Computed values

At the HISS level, nitrogen incorporated in place of oxygen in an amorphous oxide of In, Ga and Zn in the atomic ratio 2:1:2 (first shell of the O site before the defect is introduced: Zn at 1.97 Å, In at 2.04 and 2.09 Å) (remark: a learned potential made the glass; not checked against measurements, and a related check on crystals missed; a single hole may be bound too weakly; one site in one model) shows an effective electron–electron correlation energy U of 1.33 eV.

At the harmonic transition-state theory on optB88-vdW//rev-vdW-DF2 level, the reaction cyclo[CH(O)CHCH2CHCHCH]* → cyclo[CCH(O)CHCHCHCH2]* + H* on Rh(211) (remark: the same calculation in rev-vdW-DF2 missed its lab check on barriers) shows a base-10 logarithm of the forward reaction rate constant in s⁻¹ at 200 °C of 7.7, a base-10 logarithm of the forward reaction rate constant in s⁻¹ at 300 °C of 8.6, a base-10 logarithm of the forward reaction rate constant in s⁻¹ at 400 °C of 9.3 and a log10 k_b (s⁻¹ per site, unit coverages) at 300 °C of 6.1.

According to PBEsol ΔSCF on r²SCAN+rVV10 geometries, a surface Zn atom (bonded to 3 O, and to N of the adsorbate; 1.6 Å below the adsorbate-free surface's top heavy atom) beside reacted SiH3(NMe2) (split into C2H8NSi (on O and Zn) and H (on Ga)) on bare amorphous InGaZnO4 (coverage 0.86 per nm²) (remark: its lab check passed, but had no case like this; one small patch, and a learned potential made the glass; its calibration, in a metal, may not carry over; other products may be lower) has a Zn 2p3/2 core ionization energy (relative to the vacuum level of the surface with no adsorbate, calibrated using one experimental peak) of 1027.15 eV.

According to CCSD(T)//PBE0-D3(BJ), the gas-phase reaction SF4 → SF3 + F (remark: not checked against measurements) has a DH_298 (bond dissociation enthalpy) of 395.5 kJ/mol.

According to ωB97M-V//r²SCAN+rVV10, the reaction Zr(PMe3)* + PMe3(g) → Zr(PMe3)2* at the added Zr atom (originally bonded to 6 F) on β-ZrF4(100) + 1 ZrF4 unit (cell area 1.54 nm²) (remark: not checked against measurements; a state may be metastable) has an energy of reaction for ligand uptake of -1.13 eV.

According to r²SCAN with semicore states, a Ga atom (bonded to 5 O at 1.85 to 2.09 Å) (the lower in coupling of 2 such) in amorphous InGaZnO_x (In/Ga/Zn molar ratio 1/2/1) (defect-free quenched configuration #2) (remark: such values missed their lab check; a learned potential made the glass) has a ⁷¹Ga quadrupolar coupling constant C_Q of -16.5 MHz.

According to r²SCAN ΔSCF on r²SCAN+rVV10 geometries, a C atom (bonded to 2 H, O and C) of intact adsorbed EtOH on Mo(110), with half a layer of O in threefold hollows (2×1) (coverage 0.89 per nm²) has a C 1s core-level binding energy relative to E_F (calibrated against one experimental peak) of 286.86 eV.

According to rev-vdW-DF2//r²SCAN+rVV10, the reaction Si2H6(g) → SiH3* + SiH3* (dissociative adsorption) at the two atoms of one dimer (bare Si and bare Si) on Si(001)-(2×1):H with one P atom in the nearest like top-layer position not directly bonded to the reaction site, which is itself not part of the H coverage (no P–H bond, A = 2.36 nm²) (remark: not checked against measurements) has an energy of adsorption before reaction, with negative values for bound states of -0.45 eV and a reaction energy from separated reactants to product of -2.52 eV.

According to B2GP-PLYP-D3(BJ)//ωB97X-D3(BJ), the gas-phase dissociative ionization e⁻ + HfCp2H → HfCp2 + H⁺ + 2 e⁻ (remark: not checked against measurements; a ground state's spin is unsure) has a thermochemical reaction threshold ΔE(0 K) of 16.91 eV.

According to r²SCAN ΔSCF, substitutional As on the Si site next to substitutional Ge on the Si site (As_Si–Ge_Si) in alpha-quartz silicon dioxide in P3221 (charge -1, atom: As with 4 O at 1.80 to 1.98 Å, part of the defect) (remark: such values missed their lab check) has an As 3d core-level shift with respect to As_Si in the +1 charge state of -4.87 eV, an As 3d initial-state CLS vs. As_Si (q = +1) of -5.10 eV and a core-hole screening contribution to the As 3d binding-energy shift with respect to substitutional As_Si with charge +1 of 0.23 eV.

According to rev-vdW-DF2, the reaction COOH* → CO2* + H* on N-terminated ε-TaN(10-11) (remark: this method missed its lab check) has an E_TS − E_IS, with the adsorbed reactant as initial state of 0.32 eV.

According to LDA on r²SCAN+rVV10 geometries, a free-standing HfO2 slab (parent phase: monoclinic P21/c, orientation: (100), cation layers: 6) (HCl uptake: 2 per 27 Å² per face) (remark: not checked against measurements; sensitive to the arrangement of H) has an absolute vacuum-level difference between the two surfaces of 0.00 eV.